Simulation summary

Rb2AuCl [R-3m], S substituting for Cl, 1 in 7; r2SCAN; total magnetization of the cell 1 μ_B
rhombohedral CdIn2SnO6 [#146]; HSE06; calculated largest spacing between adjacent energy levels near the Fermi level 2.580 eV; calculated E_LUMO − E_HOMO 2.580 eV
Rb2TeO4 [I4/mmm], F substituting for O (next to 2 Te), 1 in 20; r2SCAN; substitutional energy -0.90 eV
H4Pb2CuO4Cl2 [P4mm], Se substituting for Cl (1-fold site), 1 in 4; PBEsol; calculated E_LUMO − E_HOMO 0.000 eV
monoclinic Sr9YAg4Zn2 [#8], intermediate pair; HSE06 (remark: doubtful: it includes the strain energy of another functional's geometry); defect–defect interaction energy (negative if attractive) 0.070 eV
Sc4RuIr3 [I4/mmm], Hf substituting for Sc, 1 in 16; r2SCAN; cell length a 4.530 angstrom; unit-cell parameter c 12.86 angstrom; doped-site bond distance d_avg, averaged over the 8 nearest neighbours 2.767 angstrom; lattice volume change on a per-atom basis 0.353 %
cubic NiCuAl2 [#225], (110)-oriented surface, film thickness 4.1 Å; r2SCAN; ⟨dNN⟩ 2.475 angstrom; slab thickness between the outermost nuclei 2.105 angstrom; shortest interatomic distance 2.459 angstrom
tetragonal LaIrAl6 [#123], Al(i)⁰, 32-atom cell, μi = μi(pure element); r2SCAN; energy of formation 0.56 eV
trigonal Ga3B15P16O2 [#143], pair in the far arrangement; LDA (remark: doubtful: it includes the strain energy of another functional's geometry); defect–defect interaction energy (negative if attractive) -0.850 eV
RbK2PtO4 [I-4m2], (100) surface, 15.8 Å film; WC; DOS within ~0.2 eV of EF 1.548 states/eV per atom
Ni5Zn2As [I4/mmm], (100) surface, 7.2 Å film; HSE06; E_vac − EF 4.61 eV
plattnerite (lead dioxide), (001)-oriented surface, film thickness 5.1 Å; HSE06; ionization potential (IP) 7.49 eV
monoclinic RuPtRh4Co2Al8 [#10]; SG4 (remark: doubtful: a label or description may not fit the structure that was computed); enthalpy of mixing ΔH_mix from the R-3m end members RuRh2CoAl4 and PtRh2CoAl4 -7.341 meV per atom
Ru2PtAl3, (101) film, about 11 Å thick ({310} on the underlying cubic axes), with Si for the outermost Al; r2SCAN; DOS within ~0.2 eV of EF 0.461 states/eV per atom
monoclinic MgGaAlSe2Te2 [#5]; PET-MAD-S 1.6 (machine-learned potential); mean atomic volume 29.0 Å3/atom
orthorhombic Ga2AlN3 [#20], V(Ga)⁰ (site 1 of 2), 48-atom cell, μi = μi(pure element); PET-OMat-S (machine-learned potential); energy of formation 7.30 eV
cubic Po3Se [#229]; PBEsol; bulk elastic modulus 57 GPa
L12 NbRh3; r2SCAN; DOS within ~0.4 eV of EF 0.581 states/eV per atom
perovskite cesium calcium hydride, V(H)⁰, calculated in a cell of 40 atoms; AM05 (remark: doubtful); total magnetization of the cell 0.000 μ_B; largest local magnetic moment (spin contribution) 0.000 μ_B
orthorhombic TaTiRu2Ni2Pt2 [#65]; PBEsol; mean atomic volume 13.6 Å3/atom
monoclinic ordered Cd0.8Zn0.2S0.2Te0.4Se0.4 [#5]; r2SCAN; mean atomic volume 29.2 Å3/atom
hexagonal LuSeH [#187]; PBEsol; bulk elastic modulus 95 GPa
MnP-type palladium monogermanide, (110)-oriented surface, film thickness 4.5 Å; r2SCAN+SOC (remark: doubtful: it includes the strain energy of another functional's geometry); surface energy 1.22 J m-2
monoclinic VTaO4 [#13], O(i)⁰, 24-atom cell, μi = μi(pure element); optB88-vdW (remark: doubtful: it includes the strain energy of another functional's geometry); energy of formation 0.14 eV
orthorhombic LaAu3Al3 [#59], (100)-oriented surface, film thickness 8.8 Å; PBEsol; surface energy 1.25 J m-2
trigonal NiCu5 [#164], (11-20)-oriented surface, film thickness 6.3 Å; r2SCAN; surface energy 1.96 J m-2
monoclinic Ti3V2C5 [#12]; HSEsol; mean atomic volume 9.2 Å3/atom
orthorhombic BaMg5Ga2 [#71], (100)-oriented surface, film thickness 11.2 Å; HSE06 (remark: doubtful: it includes the strain energy of another functional's geometry); surface energy 0.81 J m-2
orthorhombic Tl2PdClBr3 [#38], V(Tl)⁰, 28-atom cell, μi = μi(pure element); HSE06 (remark: doubtful: it includes the strain energy of another functional's geometry); energy of formation 2.78 eV
trigonal NiAuIn2 [#164], (11-20)-oriented surface, film thickness 8.3 Å; HSE06; DOS within ~0.2 eV of EF 0.314 states/eV per atom
Heusler MnCo2Ge, Li(Co), 1 in every 16 substituted; PBEsol; substitutional energy 0.40 eV
Ca2Pd4InSn [P-3m1]; AM05; DOS within ~0.2 eV of EF 0.474 states/eV per atom